DFT results

Compound & Space group & Method & Remark & Excess enthalpy over a mechanical mixture of R3m GeTe and R3m GeSe [meV per atom] \\
\hline
ordered GeTe$_{0.5}$Se$_{0.5}$ & Pm, No. 6 & DFT-HSE06 & doubtful: it includes the strain energy of another functional's geometry & -17.35 \\